DFT results

1. Mo2IrNi in Pmmm: r2SCAN+rVV10 density of states within about 0.4 eV of the Fermi energy 0.718 states/eV per atom
2. Ag2B in Pnnm, no. 58, on the lattice of Pd2B: r2SCAN density of states within about 0.4 eV of the Fermi energy 0.453 states/eV per atom, highest zone-center phonon frequency of the computed cell 619.3 1/cm
3. ordered Hf0.25Zr0.75H2 in I4/mmm, no. 139: LAK density of states within about 0.4 eV of the Fermi energy 0.205 states/eV per atom
4. Cd3HgSn4S4 in Cm, no. 8: HSE06 density of states within about 0.4 eV of the Fermi energy 0.153 states/eV per atom